Relaxed structures from a DFT study of Pb on Al's site in ScAl7N8 (Cm)

They can include metastable forms and reference structures, such as a clean host or a free molecule. Learned potentials proposed many of the starting structures, and made any amorphous part.

A periodic cell (Al27N32PbSc4, charge +1), relaxed in r2SCAN with forces of up to 0.21 eV/Å left:
64
Lattice="-5.0116 6.3218 5.4805 5.0116 6.3218 -5.4805 -5.0257 6.3218 -5.484" pbc="T T T"
Al 0.025 10.98 -8.22
N -0.651 9.456 -7.43
Al -2.525 9.472 -7.341
Al -2.521 12.6 -7.28
Al -2.608 15.842 -7.295
N -0.608 12.46 -7.193
N -2.941 6.335 -5.488
Al 0.029 6.318 -5.47
Al -4.981 9.522 -5.525
N -3.036 9.476 -5.471
Sc -0.022 9.506 -5.502
N 2.036 9.504 -5.498
Sc -5.044 12.649 -5.456
N -2.987 12.639 -5.459
Al -4.992 15.805 -5.429
N -3.06 15.812 -5.44
N -5.695 8.013 -4.69
Al -2.392 7.889 -4.588
Al 2.463 7.913 -4.584
N -0.525 7.818 -4.502
N -5.604 10.951 -4.488
Al -2.482 11.074 -4.53
N -0.609 11.143 -4.467
Al -2.481 14.21 -4.537
N -5.617 14.325 -4.486
N -5.608 17.308 -4.488
N -3.084 4.741 -2.724
N 1.925 4.738 -2.737
Al 0.033 4.761 -2.745
Pb -4.995 7.907 -2.722
N -2.856 7.915 -2.728
Al 0.046 7.886 -2.729
N 1.976 7.886 -2.72
N -3.086 11.036 -2.717
Al -4.985 11.113 -2.738
Al 0.03 11.089 -2.736
Al -4.988 14.242 -2.736
N -3.083 14.24 -2.726
N -0.643 12.644 -1.957
N -0.534 3.175 -1.858
N -0.573 6.317 -1.925
Al -2.446 3.161 -1.833
Al -2.437 6.28 -1.819
Al -2.365 9.524 -1.799
N -0.468 9.494 -1.807
N -5.741 9.66 -1.85
Al -2.52 12.647 -1.847
Al -7.457 12.656 -1.843
N -5.545 12.669 -1.831
Sc 0.013 12.617 -0.052
N -3.025 6.321 0.011
N -2.938 9.485 -0.009
N -3.05 12.625 0.001
Al -4.976 6.291 0.091
Sc -5.01 9.511 0.051
Al -2.465 4.719 0.948
Al -2.466 7.92 0.946
Al -7.486 11.086 0.944
Al -2.462 11.055 0.944
N -5.607 7.806 0.973
N -5.613 11.178 0.994
N -3.091 4.778 2.748
Al -4.996 7.886 2.739
N -3.092 7.888 2.749

A periodic cell (Al27N32PbSc4, charge -1), relaxed in r2SCAN with forces of up to 0.35 eV/Å left:
64
Lattice="-5.0116 6.3218 5.4805 5.0116 6.3218 -5.4805 -5.0257 6.3218 -5.484" pbc="T T T"
Al -0.003 10.976 -8.197
N -0.647 9.4 -7.463
Al -2.513 9.459 -7.357
Al -2.553 12.576 -7.283
Al -2.658 15.825 -7.308
N -0.728 12.267 -7.1
N -2.928 6.338 -5.495
N -3.034 9.464 -5.488
Sc -0.016 9.546 -5.543
N 2.031 9.516 -5.512
Sc -5.037 12.631 -5.447
N -3.005 12.63 -5.428
Al -0.008 12.577 -5.411
Al -4.977 15.816 -5.405
N -3.065 15.801 -5.413
N -0.425 7.821 -4.62
Al -2.308 7.89 -4.61
Al 2.431 7.908 -4.558
N -5.607 10.936 -4.498
Al -2.486 11.057 -4.525
Al -2.479 14.199 -4.539
N -5.629 14.32 -4.503
N -5.609 17.307 -4.474
N -0.624 11.121 -4.413
Al 0.05 4.715 -2.77
N 1.917 4.695 -2.767
N -2.339 7.935 -2.756
Al -4.982 14.216 -2.758
N -3.084 4.747 -2.729
Pb -4.897 7.878 -2.664
Al -0.154 7.882 -2.743
N 1.891 7.867 -2.712
N -3.092 11.023 -2.711
Al -5.01 11.078 -2.736
Al 0.044 11.108 -2.714
N -3.078 14.231 -2.727
N -0.537 3.152 -1.877
N -0.506 6.221 -1.895
Al -7.449 12.642 -1.851
N -5.541 12.663 -1.864
N -0.635 12.654 -1.945
Al -2.444 3.16 -1.837
Al -2.381 6.292 -1.841
Al -2.296 9.524 -1.804
N -5.85 9.754 -1.815
Al -2.509 12.636 -1.847
N -0.396 9.564 -1.75
Al 0.019 3.162 -0.038
N -3.031 6.315 -0.011
Sc -5.034 9.491 -0.019
N -2.938 9.477 -0.03
Al -4.955 12.614 -0.033
N -3.038 12.596 -0.013
N -0.73 1.685 0.76
Al -2.465 4.719 0.936
Al -2.477 7.913 0.921
Al -2.459 11.036 0.932
Al -7.478 11.084 0.935
N -5.612 7.789 0.965
N -5.605 11.17 0.978
N -3.099 4.796 2.723
Al -4.996 7.875 2.724
N -3.094 7.875 2.732
Sc -5.013 6.327 5.465

A periodic cell (Al27N32PbSc4, charge -3), relaxed in r2SCAN with forces of up to 0.24 eV/Å left:
64
Lattice="-5.0116 6.3218 5.4805 5.0116 6.3218 -5.4805 -5.0257 6.3218 -5.484" pbc="T T T"
Al 0.008 10.998 -8.237
N -0.64 9.373 -7.522
Al -2.492 9.477 -7.375
Al -2.55 12.545 -7.257
Al -2.634 15.838 -7.331
N -0.815 11.973 -6.913
Sc -0.11 9.66 -5.582
N -2.881 6.35 -5.505
N -3.011 9.505 -5.486
N 1.939 9.582 -5.521
N -3.036 12.665 -5.409
Al -4.987 15.833 -5.417
N -3.067 15.808 -5.425
Sc -5.004 6.442 -5.274
Al -2.326 7.903 -4.593
N -0.434 7.87 -4.631
Al 2.39 7.964 -4.572
N -5.606 11.001 -4.524
Al -2.468 11.111 -4.502
Al -2.49 14.219 -4.511
N -5.622 14.328 -4.514
N -5.65 17.289 -4.496
N -0.621 11.185 -4.329
Al 0.041 4.715 -2.822
N 1.902 4.699 -2.776
Al -0.123 7.903 -2.762
Al -5.008 11.096 -2.758
Al -4.969 14.204 -2.769
N -3.048 4.723 -2.745
N 1.889 7.864 -2.701
N -2.39 7.953 -2.748
N -3.087 11.05 -2.692
N -3.071 14.233 -2.699
Al 0.037 11.147 -2.645
Pb -4.796 7.598 -2.53
N -0.514 6.236 -1.951
N -0.534 3.194 -1.876
Al -2.379 6.287 -1.853
N -5.869 9.797 -1.906
Al -7.451 12.649 -1.851
N -5.544 12.678 -1.878
Al -2.445 3.167 -1.81
Al -2.318 9.525 -1.799
N -0.406 9.554 -1.755
Al -2.472 12.653 -1.801
N -0.603 12.675 -1.828
Sc -5.029 9.375 -0.173
Al 0.019 3.215 -0.039
N -2.99 6.322 0.003
Sc -0.034 6.346 -0.008
N -2.922 9.492 -0.024
Al -4.985 12.627 -0.039
N -3.073 12.625 0.003
Al -5.01 6.329 0.086
N -0.837 1.829 0.692
Al -2.476 4.731 0.949
Al -2.474 7.932 0.924
Al -7.439 11.083 0.91
N -5.577 11.134 0.925
Al -2.488 11.053 0.921
N -5.648 7.804 1.047
N -3.118 4.816 2.728
N -3.099 7.888 2.735
Al -5.008 7.883 2.782

A periodic cell (Al27N32PbSc4, charge -2, atomic moments summing to 0.5 μB), relaxed in r2SCAN with forces of up to 0.23 eV/Å left:
64
Lattice="-5.0116 6.3218 5.4805 5.0116 6.3218 -5.4805 -5.0257 6.3218 -5.484" pbc="T T T"
Al 0.007 10.988 -8.211
N -0.643 9.396 -7.479
Al -2.507 9.462 -7.363
Al -2.562 12.569 -7.278
Al -2.662 15.821 -7.327
N -0.76 12.187 -7.046
N -3.027 9.47 -5.483
N 1.982 9.548 -5.523
Sc -0.057 9.576 -5.546
Sc -5.004 6.394 -5.379
N -3.018 12.637 -5.42
Al -0.001 12.6 -5.406
Al -4.978 15.831 -5.409
N -3.063 15.795 -5.419
N -0.425 7.823 -4.637
Al -2.318 7.876 -4.599
Al 2.389 7.929 -4.564
N -5.608 10.967 -4.517
Al -2.483 11.073 -4.513
Al -2.479 14.201 -4.529
N -5.621 14.329 -4.505
N -5.622 17.305 -4.477
N -0.626 11.145 -4.382
Al 0.049 4.701 -2.8
N 1.912 4.692 -2.768
Al -0.168 7.884 -2.751
Al -5.013 11.075 -2.753
Al -4.975 14.213 -2.76
N -3.064 4.731 -2.739
N -2.289 7.939 -2.745
N 1.864 7.859 -2.709
N -3.09 11.027 -2.701
Al 0.04 11.128 -2.682
N -3.073 14.225 -2.717
Pb -4.802 7.731 -2.631
N -0.536 3.161 -1.878
N -0.501 6.205 -1.916
N -5.873 9.755 -1.882
Al -7.445 12.635 -1.86
N -5.538 12.663 -1.879
N -0.615 12.664 -1.882
Al -2.444 3.157 -1.829
Al -2.372 6.282 -1.847
Al -2.297 9.521 -1.793
Al -2.488 12.638 -1.822
N -0.392 9.57 -1.746
Sc -5.025 9.417 -0.117
Al 0.009 3.184 -0.039
N -3.014 6.318 -0.008
Sc -0.018 6.327 0.018
N -2.917 9.487 -0.019
N -7.898 12.648 -0.033
Al -4.968 12.601 -0.042
N -3.057 12.6 -0.007
N -0.814 1.765 0.728
Al -2.471 4.722 0.936
Al -2.471 7.921 0.921
Al -2.466 11.044 0.932
Al -7.452 11.071 0.919
N -5.583 11.127 0.943
N -5.622 7.785 0.999
N -3.11 4.803 2.714
Al -4.998 7.873 2.749
N -3.091 7.877 2.732

A periodic cell (Al27N32PbSc4, atomic moments summing to 0.7 μB), relaxed in r2SCAN with forces of up to 0.17 eV/Å left:
64
Lattice="-5.0116 6.3218 5.4805 5.0116 6.3218 -5.4805 -5.0257 6.3218 -5.484" pbc="T T T"
Al 0.019 10.96 -8.215
N -0.647 9.413 -7.449
Al -2.516 9.46 -7.356
Al -2.527 12.573 -7.277
Al -2.619 15.838 -7.298
N -0.669 12.307 -7.121
Al -4.981 9.502 -5.532
N -3.025 9.47 -5.487
Sc -0.021 9.518 -5.523
N 2.033 9.506 -5.511
Sc -5.043 12.634 -5.461
N -2.999 12.63 -5.445
Al 0.026 12.582 -5.391
Al -4.988 15.801 -5.424
N -3.064 15.8 -5.429
Al -2.359 7.885 -4.598
Al 2.462 7.909 -4.585
N -0.48 7.817 -4.539
N -5.599 10.939 -4.497
Al -2.481 11.062 -4.529
Al -2.476 14.198 -4.54
N -5.619 14.313 -4.5
N -5.606 17.301 -4.488
N -0.614 11.12 -4.436
Al 0.039 4.743 -2.761
N 1.919 4.714 -2.756
Al -4.979 14.223 -2.754
N -3.08 4.735 -2.732
Pb -4.97 7.883 -2.68
N -2.687 7.916 -2.75
Al 0.022 7.879 -2.738
N 1.967 7.872 -2.718
N -3.085 11.029 -2.717
Al -4.989 11.101 -2.739
Al 0.035 11.086 -2.724
N -3.075 14.231 -2.729
N -0.637 12.638 -1.953
N -0.531 3.166 -1.874
N -0.544 6.289 -1.925
Al -7.449 12.645 -1.853
Al -2.44 3.157 -1.841
Al -2.417 6.283 -1.836
Al -2.34 9.513 -1.813
N -0.437 9.499 -1.793
N -5.795 9.747 -1.804
Al -2.511 12.637 -1.849
N -5.54 12.671 -1.848
N -3.019 6.31 0
Sc -5.012 9.499 0.027
N -2.93 9.477 -0.023
Al -4.975 12.626 -0.01
N -3.047 12.609 -0.007
N -7.937 12.653 -0.018
N -0.694 1.682 0.735
Al -2.46 4.71 0.942
Al -2.469 7.911 0.932
Al -2.457 11.043 0.934
Al -7.479 11.08 0.935
N -5.607 7.789 0.966
N -5.608 11.172 0.985
N -3.097 4.78 2.734
Al -4.997 7.875 2.731
N -3.094 7.876 2.736
Sc -4.995 6.302 5.438

A periodic cell (Al55N64PbSc8, charge +1), relaxed in r2SCAN:
128
Lattice="-10.0372 -6.3218 -0.0035 10.0372 -6.3218 0.0035 0.0141 -6.3218 10.9645" pbc="T T T"
N -2.941 -9.476 0.005
Al 0.039 -9.486 0.019
N 1.976 -9.473 0.008
Pb -4.98 -6.323 0.001
N -2.785 -6.322 0.011
Sc -0.009 -6.322 0
N 2.061 -6.322 0
Al 5.055 -6.322 0.034
N 7.012 -6.322 0.024
N -2.942 -3.168 0.005
Al 0.039 -3.158 0.019
N 1.976 -3.171 0.008
Al -2.456 -11.054 0.952
N -0.569 -10.976 0.987
Al 2.477 -11.039 0.969
Al -2.386 -7.962 0.978
N -0.533 -8.01 1.002
Al -7.561 -7.926 0.965
Al 2.543 -7.881 0.95
Al 7.582 -7.912 0.955
N 4.43 -7.793 0.999
Al 2.544 -4.762 0.95
N 4.431 -4.85 0.999
Al -2.386 -4.682 0.978
N -0.533 -4.633 1.003
N -0.568 -1.667 0.987
N -5.686 -7.977 1.105
N -5.685 -4.666 1.105
Al -4.986 -11.084 2.755
N -3.076 -11.077 2.757
Al 5.062 -11.052 2.824
Al 0.019 -11.046 2.762
N 1.921 -11.046 2.776
Al -10.018 -7.919 2.759
N -8.116 -7.919 2.772
Al -4.976 -7.914 2.82
N -3.076 -7.886 2.753
Al 0.056 -7.923 2.765
N 1.956 -7.917 2.766
Al 5.051 -7.881 2.758
N 6.961 -7.889 2.761
N -3.076 -4.758 2.753
Al 0.055 -4.72 2.765
N 1.955 -4.726 2.767
N -0.629 -9.48 3.548
N -5.64 -6.322 3.539
N -0.629 -3.163 3.548
Al 2.502 -12.644 3.647
Al -2.505 -9.487 3.647
Al 2.521 -6.322 3.648
N 4.402 -6.322 3.553
Al -2.439 -12.644 3.664
N -0.528 -12.643 3.669
Al -7.454 -9.484 3.666
N -5.535 -9.496 3.685
Al 2.583 -9.481 3.67
N 4.502 -9.47 3.688
Al 7.533 -9.479 3.651
Al -2.423 -6.322 3.663
N -0.511 -6.322 3.664
N -2.949 -12.644 5.486
Al 0.045 -12.644 5.513
N 2 -12.644 5.502
Sc 5.013 -12.644 5.491
N -7.971 -9.478 5.481
Al -4.974 -9.477 5.511
N -3.024 -9.484 5.5
Sc -0.001 -9.479 5.482
N 2.066 -9.488 5.484
Al 5.063 -9.488 5.514
N 7.013 -9.481 5.503
Sc 10.036 -9.486 5.485
N -2.954 -6.322 5.479
Al 0.039 -6.322 5.514
N 1.991 -6.322 5.5
Sc 5.017 -6.322 5.484
Al -2.45 -14.209 6.419
Al 2.562 -14.24 6.429
Al -2.45 -11.079 6.42
Al 7.574 -11.078 6.429
Al -7.487 -11.043 6.415
N -5.605 -10.955 6.441
Al 2.562 -11.047 6.428
N 4.432 -8.01 6.444
Al -2.464 -7.887 6.426
Al 2.55 -7.922 6.418
N -0.572 -14.132 6.471
N -0.572 -11.155 6.471
N 4.447 -10.969 6.478
N -5.59 -7.996 6.474
N -0.585 -7.807 6.47
N -0.585 -4.836 6.47
N -3.07 -14.231 8.24
Al 0.065 -14.214 8.22
N 1.965 -14.213 8.239
N -8.111 -11.066 8.224
N -3.07 -11.057 8.241
Al 0.066 -11.074 8.22
N 1.965 -11.075 8.239
Al -4.972 -11.003 8.164
Al 5.057 -11.049 8.234
N 6.966 -11.048 8.246
Al 5.066 -7.964 8.167
Al -4.98 -7.917 8.231
N -3.071 -7.918 8.242
Al 0.023 -7.892 8.224
N 1.926 -7.901 8.228
Al 0.024 -4.752 8.224
N -5.611 -12.645 8.917
N -0.563 -12.644 9.007
N -5.634 -9.492 9.028
N 4.404 -9.474 9.031
N -0.612 -6.322 9.031
Al -2.423 -15.804 9.137
N -0.514 -15.798 9.143
Al 2.514 -15.806 9.12
Al -7.524 -12.644 9.085
Al -2.414 -12.644 9.064
Al 2.591 -12.644 9.143
Al 7.538 -12.644 9.13
Al -2.424 -9.484 9.137
N -0.515 -9.49 9.143
Al 2.514 -9.481 9.12
N 4.511 -12.644 9.153
Sc 5.039 -15.743 10.96
N -7.911 -12.644 10.957
Sc 5.04 -9.544 10.96
Sc 0.019 -6.322 10.957

A periodic cell (Al55N64PbSc8, charge -1), relaxed in r2SCAN:
128
Lattice="-10.0372 -6.3218 -0.0035 10.0372 -6.3218 0.0035 0.0141 -6.3218 10.9645" pbc="T T T"
N -2.927 -9.468 0.022
Al 0.058 -9.501 0.023
Sc 5.017 -9.471 0.016
N -2.396 -6.321 0.041
Sc -0.114 -6.322 0.01
N 2.041 -6.322 0.007
Al 5.038 -6.322 0.039
N 6.997 -6.322 0.026
N -2.928 -3.176 0.021
Sc 5.017 -3.173 0.017
Al 0.057 -3.143 0.023
Al -2.461 -11.053 0.949
Al 2.535 -7.883 0.942
Al 2.534 -4.76 0.942
N -0.574 -10.99 0.99
Al 2.495 -11.047 0.971
N -0.46 -8.064 1.042
Al -7.545 -7.921 0.969
Al -2.321 -7.946 0.978
Al 7.576 -7.913 0.953
N 4.431 -7.797 0.998
N 4.43 -4.848 0.997
Al -2.322 -4.698 0.978
N -0.46 -4.58 1.042
N -0.575 -1.653 0.99
N -5.74 -8.046 1.169
N -5.733 -4.608 1.161
Al -4.992 -11.076 2.756
N -3.076 -11.072 2.76
Al 0.009 -11.05 2.766
N 1.899 -11.055 2.786
Al 5.065 -11.058 2.803
Al -10.029 -7.914 2.763
N -8.14 -7.91 2.784
Al -4.973 -7.91 2.802
N -3.057 -7.884 2.755
Al 0.088 -7.935 2.783
N 1.985 -7.921 2.784
Al 5.046 -7.889 2.76
N 6.961 -7.893 2.764
N -3.057 -4.761 2.755
Al 0.088 -4.708 2.783
N 1.985 -4.722 2.784
Al 2.507 -12.644 3.643
Al -2.502 -9.481 3.649
N -0.626 -9.484 3.563
N -5.635 -6.322 3.557
N 4.422 -6.322 3.57
N -0.627 -3.159 3.564
Al -2.459 -12.643 3.67
N -0.548 -12.643 3.677
Al -7.438 -9.468 3.665
N -5.522 -9.487 3.698
Al 2.6 -9.498 3.668
N 4.516 -9.48 3.699
Al 7.535 -9.484 3.652
Al -2.412 -6.322 3.659
N -0.491 -6.322 3.671
Al 2.543 -6.322 3.659
Sc -5.043 -12.643 5.521
N -2.962 -12.643 5.494
Al 0.041 -12.644 5.513
N 1.996 -12.644 5.504
Sc 5.027 -12.644 5.492
N -7.971 -9.47 5.478
Al -4.959 -9.456 5.501
N -3.013 -9.476 5.505
Sc 0.001 -9.48 5.489
N 2.066 -9.496 5.481
Al 5.079 -9.51 5.503
N 7.024 -9.489 5.508
Sc 10.038 -9.485 5.492
N -2.942 -6.322 5.481
Al 0.051 -6.322 5.523
N 2.007 -6.322 5.512
Al -2.459 -14.207 6.432
Al 2.571 -14.238 6.428
Al -2.458 -11.079 6.433
Al 7.574 -11.08 6.437
Al -7.472 -11.032 6.426
Al 2.571 -11.05 6.427
N -5.599 -10.905 6.402
N 4.439 -8.061 6.404
Al -2.463 -7.885 6.434
Al 2.566 -7.934 6.429
N -0.576 -14.134 6.464
N -0.576 -11.153 6.464
N 4.454 -10.982 6.48
N -5.583 -7.983 6.477
N -0.589 -7.803 6.47
N -0.589 -4.84 6.469
Al -4.997 -11.029 8.146
Al 5.04 -7.936 8.149
N -3.07 -14.222 8.247
Al 0.08 -14.217 8.213
N 1.976 -14.219 8.232
N -3.07 -11.065 8.248
Al 0.08 -11.071 8.213
N 1.976 -11.069 8.232
N -8.149 -11.041 8.212
Al 5.048 -11.042 8.246
Al -4.989 -7.922 8.242
N -3.075 -7.922 8.249
Al 0.007 -7.898 8.227
N 1.888 -7.925 8.215
Al 0.007 -4.745 8.227
N 6.962 -11.043 8.253
N -5.734 -12.643 8.647
Al -7.519 -12.643 9.035
N -0.51 -12.644 8.956
N -5.634 -9.5 9.023
N 4.402 -9.465 9.027
N -0.629 -6.322 9.027
N -0.523 -15.792 9.146
Al 2.52 -15.815 9.12
Al -2.374 -12.644 9.106
Al 7.525 -12.643 9.137
N -0.523 -9.495 9.146
Al 2.52 -9.473 9.12
Al -2.434 -15.787 9.152
Al 2.569 -12.644 9.16
N 4.501 -12.644 9.156
Al -2.434 -9.499 9.152
Pb -4.892 -12.651 10.889
Sc -10.006 -12.644 10.948
N -7.919 -12.645 10.935
N 1.99 -15.804 10.961
N 1.988 -9.485 10.96

A periodic cell (Al55N64PbSc8, charge -3), relaxed in r2SCAN:
128
Lattice="-10.0372 -6.3218 -0.0035 10.0372 -6.3218 0.0035 0.0141 -6.3218 10.9645" pbc="T T T"
N -2.901 -9.483 0.017
Al 0.034 -9.5 0.028
Sc -5.018 -9.293 -0.002
N -2.364 -6.327 0.013
Sc -0.111 -6.323 0.007
N 2.055 -6.322 0.012
Al 5.036 -6.318 0.047
N 7.004 -6.321 0.019
Sc -5.025 -3.353 0.011
N -2.902 -3.165 0.02
N 1.954 -3.154 0.003
Al 0.039 -3.142 0.032
Al -2.483 -11.051 0.943
Al 2.582 -7.903 0.931
Al 7.552 -7.916 0.946
Al -2.352 -4.711 0.95
Al 2.578 -4.744 0.931
Al 2.454 -11.053 0.992
N -0.588 -10.993 0.999
N -0.473 -8.058 1.048
Al -7.567 -7.89 0.982
Al -2.345 -7.94 0.951
N 4.471 -7.826 0.973
N 4.467 -4.804 0.973
N -0.474 -4.587 1.044
N -0.588 -1.65 0.998
N -5.811 -7.986 1.254
N -5.853 -4.561 1.303
Al -4.996 -11.067 2.744
N -3.064 -7.875 2.748
Al 5.041 -7.898 2.748
N -3.064 -4.77 2.749
N -3.077 -11.069 2.762
Al -0.025 -11.056 2.778
N 1.842 -11.064 2.825
Al 5.046 -11.066 2.829
N -8.181 -7.902 2.81
Al -4.99 -7.882 2.816
Al 0.102 -7.938 2.775
N 2.001 -7.925 2.781
N 6.96 -7.897 2.764
Al 10.018 -7.909 2.777
Al 0.099 -4.708 2.773
N 1.999 -4.72 2.78
Al -2.512 -9.47 3.639
N -0.639 -9.474 3.564
Al 7.526 -9.496 3.64
N -5.648 -6.317 3.618
Al -2.402 -6.323 3.648
N 4.444 -6.32 3.594
N -0.635 -3.169 3.56
Al -2.495 -12.645 3.677
N -0.586 -12.646 3.686
Al 2.495 -12.641 3.656
Al -7.427 -9.454 3.658
N -5.513 -9.479 3.706
Al 2.62 -9.514 3.658
N 4.533 -9.472 3.734
N -0.474 -6.323 3.669
Al 2.568 -6.323 3.659
N -2.986 -12.645 5.499
Al 0.033 -12.643 5.508
N 1.977 -12.643 5.515
Sc 5.051 -12.643 5.515
N -7.968 -9.469 5.478
N -3.009 -9.462 5.495
Sc 0.013 -9.48 5.48
N 2.073 -9.496 5.483
Al 5.088 -9.525 5.517
N 7.036 -9.507 5.498
Al -4.954 -9.434 5.497
N -2.917 -6.324 5.475
Al 0.071 -6.324 5.523
N 2.033 -6.324 5.521
Sc 0.009 -3.167 5.479
Sc -5.08 -12.648 5.602
Al -2.464 -14.217 6.412
Al 2.57 -14.234 6.429
N -0.578 -14.138 6.448
Al -2.47 -11.074 6.417
Al 2.572 -11.052 6.43
Al 7.585 -11.084 6.436
Al -7.444 -11.023 6.446
N -5.579 -10.853 6.407
N 4.463 -8.11 6.433
Al -2.453 -7.886 6.432
N -0.584 -11.149 6.451
N 4.452 -10.998 6.489
N -5.587 -7.97 6.483
Al 2.598 -7.945 6.454
N -0.582 -7.805 6.464
N -0.582 -4.843 6.463
N -3.038 -14.234 8.211
Al 0.072 -14.22 8.201
N 1.961 -14.211 8.229
N -3.053 -11.063 8.223
Al 0.072 -11.069 8.203
N 1.959 -11.075 8.229
Al 10.034 -11.064 8.229
N -8.175 -11.025 8.21
Al -5.005 -11.006 8.192
N 6.959 -11.047 8.246
N -3.078 -7.924 8.242
Al -0.001 -7.904 8.226
N 1.866 -7.938 8.219
Al 5.044 -7.948 8.227
Al 5.037 -11.05 8.259
Al -5.001 -7.921 8.257
N -5.821 -12.634 8.414
N -0.499 -12.645 8.943
Al -7.539 -12.638 9.016
N -5.676 -9.463 9.012
N 4.361 -9.512 9.016
N -0.641 -6.323 9.014
N -0.532 -15.792 9.14
Al 2.501 -15.805 9.126
Al -2.357 -12.652 9.078
Al 7.515 -12.646 9.135
N -0.531 -9.497 9.143
Al 2.504 -9.482 9.128
Al -2.442 -15.784 9.152
Al 2.57 -12.643 9.162
N 4.498 -12.646 9.155
Al -2.443 -9.507 9.158
Pb -4.789 -12.663 10.647
N -7.965 -12.636 10.913
Sc -0.001 -6.321 10.949
N 1.955 -15.801 10.958

A periodic cell (Al55N64PbSc8, charge -2, atomic moments summing to 0.5 μB), relaxed in r2SCAN:
128
Lattice="-10.0372 -6.3218 -0.0035 10.0372 -6.3218 0.0035 0.0141 -6.3218 10.9645" pbc="T T T"
N -2.915 -9.475 0.023
Al 0.047 -9.502 0.028
Sc -5.023 -9.379 0.011
N -2.382 -6.323 0.032
Sc -0.113 -6.322 0.013
N 2.048 -6.322 0.01
Al 5.036 -6.321 0.042
N 7 -6.322 0.025
Sc -5.023 -3.264 0.012
N -2.915 -3.169 0.024
Al 0.047 -3.142 0.028
Al -2.476 -11.051 0.95
Al 2.559 -7.894 0.935
Al 2.558 -4.75 0.936
Al 2.475 -11.061 0.98
N -0.585 -10.991 0.996
N -0.468 -8.062 1.045
Al -7.562 -7.904 0.977
Al -2.336 -7.943 0.969
Al 7.561 -7.915 0.953
N 4.453 -7.822 0.981
N 4.452 -4.821 0.98
Al -2.336 -4.702 0.968
N -0.468 -4.581 1.045
N -0.585 -1.652 0.996
N -5.786 -8.007 1.221
N -5.787 -4.634 1.222
Al -4.997 -11.069 2.748
N -3.08 -11.069 2.764
Al -0.011 -11.053 2.773
N 1.87 -11.062 2.803
Al 5.052 -11.073 2.814
N -8.167 -7.903 2.8
Al -4.986 -7.892 2.811
N -3.062 -7.877 2.755
Al 0.093 -7.934 2.779
N 1.99 -7.924 2.783
Al 5.041 -7.896 2.752
N 6.957 -7.896 2.768
Al 10.026 -7.912 2.776
N -3.062 -4.767 2.754
Al 0.092 -4.709 2.779
N 1.99 -4.719 2.783
Al -2.51 -9.474 3.645
N -0.634 -9.477 3.563
Al 7.528 -9.492 3.648
N -5.645 -6.321 3.602
N 4.431 -6.321 3.578
N -0.633 -3.166 3.563
Al -2.481 -12.643 3.674
N -0.57 -12.643 3.685
Al 2.499 -12.643 3.656
Al -7.436 -9.458 3.661
N -5.521 -9.481 3.703
Al 2.603 -9.507 3.664
N 4.517 -9.483 3.707
Al -2.409 -6.322 3.658
N -0.485 -6.322 3.674
Al 2.552 -6.322 3.657
N -2.979 -12.643 5.497
Al 0.032 -12.644 5.513
N 1.981 -12.644 5.514
Sc 5.039 -12.644 5.512
N -7.973 -9.469 5.479
N -3.012 -9.469 5.502
Sc 0.002 -9.479 5.485
N 2.064 -9.497 5.482
Al 5.079 -9.52 5.503
N 7.025 -9.496 5.505
Sc 10.039 -9.486 5.488
Al -4.959 -9.445 5.5
N -2.932 -6.322 5.482
Al 0.059 -6.322 5.525
N 2.019 -6.322 5.516
Sc -5.067 -12.644 5.554
Al -2.467 -14.21 6.425
Al 2.567 -14.236 6.43
Al -2.467 -11.077 6.426
Al 2.567 -11.051 6.43
Al 7.577 -11.08 6.437
Al -7.461 -11.026 6.436
N -5.592 -10.879 6.405
N 4.446 -8.086 6.408
Al -2.461 -7.885 6.434
Al 2.577 -7.94 6.44
N -0.583 -14.136 6.46
N -0.583 -11.151 6.46
N 4.449 -10.987 6.486
N -5.588 -7.978 6.482
N -0.589 -7.803 6.468
N -0.588 -4.84 6.468
N -3.064 -14.227 8.234
Al 0.071 -14.218 8.21
N 1.964 -14.215 8.232
N -3.064 -11.061 8.234
Al 0.071 -11.07 8.21
N 1.963 -11.072 8.232
Al 10.036 -11.065 8.232
N -8.166 -11.032 8.211
Al -5.004 -11.018 8.169
N 6.959 -11.043 8.25
N -3.079 -7.922 8.246
Al -0.001 -7.9 8.228
N 1.872 -7.933 8.214
Al 5.034 -7.948 8.174
Al 5.04 -11.043 8.255
Al -4.998 -7.922 8.252
N -5.787 -12.643 8.522
Al -7.538 -12.643 9.023
N -0.51 -12.644 8.954
N -5.66 -9.481 9.017
N 4.377 -9.485 9.02
N -0.641 -6.322 9.021
N -0.531 -15.791 9.146
Al 2.507 -15.811 9.123
Al -2.371 -12.644 9.094
Al 7.515 -12.644 9.137
N -0.53 -9.495 9.146
Al 2.507 -9.477 9.123
Al -2.442 -15.785 9.157
Al 2.566 -12.644 9.159
N 4.497 -12.644 9.153
Al -2.442 -9.502 9.157
Pb -4.834 -12.644 10.745
N -7.95 -12.643 10.92
N 1.976 -15.807 10.962
N 1.976 -9.48 10.963
Sc 0.011 -6.322 10.951
